First-principles data

Formula  Symmetry  System  Method  Remark  Formation enthalpy [eV]
WTaS4  P-3m1  neutral Ta vacancy, 48-atom cell, from the pure elements  optB88-vdW  doubtful: it includes the strain energy of another functional's geometry  5.14
CdZnGe2O6  R3  neutral zinc-site vacancy (VZn), 40-site supercell, all Δμ = 0 relative to the elemental phases  PET-OMat-S (machine-learned potential)  -  5.10
perovskite KMgF3  Pm-3m  neutral Mg vacancy, 40-atom cell, from the pure elements  PBE+D3  doubtful: it includes the strain energy of another functional's geometry  12.74
YSc2AlN4  P2  neutral Al-on-Y antisite (site 2 of 2), 32-atom cell, from the pure elements  PET-OMat-S (machine-learned potential)  -  1.75
C54 TiSi2  Fddd  neutral titanium-site vacancy (VTi), 36-site supercell, μ_Si at the Si-rich limit  PET-MAD-S 1.6 (machine-learned potential)  -  2.47
cubic RbCdF3  -  neutral rubidium-site vacancy (VRb), 40-site supercell, all Δμ = 0 relative to the elemental phases  LDA  doubtful: it includes the strain energy of another functional's geometry  5.78
CdZnTe2  P3m1  neutral Zn vacancy, 36-atom cell, from the pure elements  PET-MAD-S 1.6+D3(BJ) (machine-learned potential)  -  2.27
GeSi2N4  Pm  neutral nitrogen-site vacancy (VN) (site 3 of 8), 28-site supercell, all Δμ = 0 relative to the elemental phases  LDA  doubtful: it includes the strain energy of another functional's geometry  6.11
alpha-Al2S3  -  neutral oxygen in an interstitial position (O_i), 30-site supercell, μ_Al at the Al-rich limit  AM05  doubtful: it includes the strain energy of another functional's geometry  -1.51
Cu2InGaO4  P-6m2  neutral Cu-on-In antisite, 48-atom cell, from the pure elements  PBE  -  2.29
TaWC  P3m1  neutral tantalum-site vacancy (VTa), 27-site supercell, all Δμ = 0 relative to the elemental phases  WC  doubtful: it includes the strain energy of another functional's geometry  4.60
Nb2WMoSe8  Pmm2  neutral niobium-site vacancy (VNb) (site 1 of 2), 24-site supercell, all Δμ = 0 relative to the elemental phases  r2SCAN+D3(BJ)  -  5.30
SnSiC2  P3m1  neutral tin-site vacancy (VSn) (site 2 of 3), 36-site supercell, all Δμ = 0 relative to the elemental phases  PBE  -  5.00
ZrSnS4  Imma  neutral S vacancy (next to 1 Sn and 2 Zr), 24-atom cell, from the pure elements  r²SCAN  -  2.28
WMo3S8  Pmm2  neutral sulfur-site vacancy (VS) (site 1 of 4), 24-site supercell, all Δμ = 0 relative to the elemental phases  LDA  doubtful: it includes the strain energy of another functional's geometry  3.45
La3Al2GaO9  P-3m1  neutral aluminum-site vacancy (VAl), 45-site supercell, all Δμ = 0 relative to the elemental phases  WC  doubtful: it includes the strain energy of another functional's geometry  12.15
GaBP2  R3m  neutral phosphorus antisite on the boron site (PB), 28-site supercell, all Δμ = 0 relative to the elemental phases  PBEsol+D3(BJ)  doubtful: it includes the strain energy of another functional's geometry  0.95
In2AlP3  P3m1  neutral argon in an interstitial position (Ar_i), 24-site supercell, all Δμ = 0 relative to the elemental phases  r²SCAN  -  4.73
In  R-3m  neutral boron in an interstitial position (B_i), 27-site supercell, all Δμ = 0 relative to the elemental phases  PBE  -  2.04
SnGe  Pmma  neutral tin antisite on the germanium site (SnGe), 32-site supercell, μ_Ge at the Ge-rich limit  PBE  -  -0.19
rutile SnO2  P42/mnm  neutral lithium in an interstitial position (Li_i), 24-site supercell, μ_Sn at the Sn-rich limit  SevenNet-0+D3(BJ) (machine-learned potential)  -  -1.13
CuAu-ordered InGaSb2  -  neutral fluorine in an interstitial position (F_i), 32-site supercell, all Δμ = 0 relative to the elemental phases  PBEsol  -  -2.00
AlBN2  P-4m2  neutral boron-site vacancy (VB), 64-site supercell, all Δμ = 0 relative to the elemental phases  TPSS  doubtful: it includes the strain energy of another functional's geometry  6.48
LiCdPtSn  F-43m  neutral tin antisite on the platinum site (SnPt), 32-site supercell, all Δμ = 0 relative to the elemental phases  r²SCAN  -  2.75